Simulation summary

When an O vacancy with added 2 H near the interface of amorphous HfO2 on amorphous InGa3Zn2O8 (6.3 Å into the amorphous InGa3Zn2O8 from interface 1) is calculated with r²SCAN (remark: one site in one model; the passivant doesn't stay bonded at the defect; a nearby site is lower; a lower state of another sort isn't counted; not checked against measurements), the binding energy of 2 H atoms relative to separate interstitials 4.9 Å into amorphous InGa3Zn2O8 (positive if bound), Fermi level at the amorphous InGa3Zn2O8 conduction-band edge is -0.90 eV.